DFT results

hexagonal Ti(10-10)/cubic NbC(100) interface; r2SCAN+rVV10; work of separation 3.63 J/m²; shortest nearest-neighbour distance across the interface 2.08 angstrom; contact potential difference Φ(Ti) − Φ(NbC) 0.281 eV
β-FeSi2(010)/rhombohedral KBrO3(11-20); r2SCAN+rVV10 with HSE06 band edges; valence-band offset (FeSi2 minus KBrO3) 1.80 eV; conduction-band offset (FeSi2 minus KBrO3) -1.36 eV
BeGa2SiAs4 (space group I-42m, No. 121); DFT (r2SCAN); density ρ 4.76 g/cc; energy above the convex hull of competing phases 14 meV atom⁻¹; cohesive energy E_c 3.56 eV/atom
Cr(110) in contact with CaTiO3(100) (orthorhombic perovskite type); r2SCAN+rVV10; separation between the metal and substrate slabs 1.48 angstrom
BiFeO3 (space group P4mm); r2SCAN+U; E_form -1.5 eV/atom
hexagonal CuAlO2(11-20)/rhombohedral CaPdF6(01-12); r2SCAN+rVV10 with HSE06 band edges; valence-band offset (CuAlO2 minus CaPdF6) 2.00 eV; conduction-band offset (CuAlO2 minus CaPdF6) 1.07 eV
P-31m Li2ZrF6(10-11) on C2/c BiVO4(11-1), fit 2; r2SCAN+rVV10 with HSE06 band edges; valence-band offset (Li2ZrF6 minus BiVO4) -3.00 eV; conduction-band offset (Li2ZrF6 minus BiVO4) 2.84 eV
cubic YB6(111)/hexagonal GaN(11-20) interface; r2SCAN+rVV10 (remark: this method failed a lab check: work of separation); work of separation 1.92 J/m²
monoclinic HfSe3(101)/tetragonal PdSe(001); r2SCAN+rVV10 with HSE06 band edges; valence-band offset (HfSe3 minus PdSe) 0.232 eV; conduction-band offset (HfSe3 minus PdSe) 0.151 eV
cubic LiCl(100)/orthorhombic BaZnOS(011); r2SCAN+rVV10 with HSE06 band edges; valence-band offset (LiCl minus BaZnOS) -2.52 eV; conduction-band offset (LiCl minus BaZnOS) 1.99 eV
hexagonal AgCoO2(0001)/tetragonal PtS(101) interface; r2SCAN+rVV10; work of separation 1.59 J/m²; shortest nearest-neighbour distance across the interface 2.69 angstrom; interface dipole Δ -0.958 eV
F-43m ZnSe(110) on F-43m AgI(110); r2SCAN+rVV10; work of separation 0.330 J/m²; shortest nearest-neighbour distance across the interface 2.56 angstrom; interface dipole Δ -0.401 eV
Tl2Ge2O7 (space group Fd-3m); derived from HSE06 and from an estimate of the branch point (r2SCAN); shifted branch-point energy relative to the conduction band minimum 1.560 eV
monoclinic BiVO4(010)/rhombohedral Ga2O3(01-12) interface; r2SCAN+rVV10; work of separation 1.77 J/m²; shortest nearest-neighbour distance across the interface 1.97 angstrom; interface dipole Δ 0.545 eV
ZrTi2W2AlC4 (space group P63/mmc, No. 194); DFT (r2SCAN); shear modulus μ 156 GPa; elastic modulus (E) 384 GPa
P-62m Pd2Si(11-21) on Fddd TiSi2(001), fit 4; r2SCAN+rVV10; work of separation 2.79 J/m²; shortest nearest-neighbour distance across the interface 2.38 angstrom; contact potential difference Φ(Pd2Si) − Φ(TiSi2) 1.46 eV
Zn3SiO4(O2) (space group C2221, No. 20); DFT (r2SCAN); density ρ 4.30 g/cc; energy above the convex hull of competing phases 165 meV atom⁻¹; cohesive energy E_c 4.36 eV/atom
Hf2ZrO3 (space group P-62m, No. 189); hybrid DFT (HSE06); computed smallest direct band-gap energy E_g,dir 0.41 eV
Cd5OS4 (space group P-4m2); an estimate of the branch point (r2SCAN+rVV10); E_BP − E_VBM 1.48 eV
P63/mmc Ti(10-11) on F-43m BeTe(110); r2SCAN+rVV10 (remark: this method failed a lab check: work of separation); work of separation 1.96 J/m²
Fm-3m CaF2(110) on I-42d AgGaS2(110); r2SCAN+rVV10; work of separation 0.661 J/m²; shortest nearest-neighbour distance across the interface 1.86 angstrom; interface dipole Δ -2.13 eV
Ru(0001) in contact with In2O3(110) (bixbyite structure); r2SCAN+rVV10; separation between the metal and substrate slabs 1.53 angstrom
fcc Ag(110)/tetragonal LaCuOS(102) contact; r2SCAN+rVV10 with HSE06 band edges (remark: this method failed a lab check: a barrier's change between two metals on one substrate); n-type Schottky barrier height 1.63 eV; p-type Schottky barrier height 1.23 eV
cubic LaZn(110)/hexagonal GaN(11-20) interface; r2SCAN+rVV10 (remark: this method failed a lab check: work of separation); work of separation 2.03 J/m²